Calculations on interstitial H in HgCdTe2 (Pmn21) with DD-RSH-CAM yield an ε(1+/0) − Ev of 1.00 eV and an Ec − ε(1+/0) of 0.00 eV.

Calculations on a neutral K vacancy in KLiSe (P4/nmm) (K-rich) with r²SCAN yield a formation energy E_f of 3.01 eV.

Calculations on a V_Ge^{0} center in PdGeS3 (C2/m) (germanium-rich environment) with r2SCAN+rVV10 (remark: ends as S on Ge's site beside a vacancy of S) yield a formation energy E_f of 3.46 eV.

Calculations on a calcium orthostannate(010) slab (Pbam) (O-terminated, with Ca beneath, from the bulk band edges) with HSE yield a valence band maximum below the vacuum level of 5.95 eV.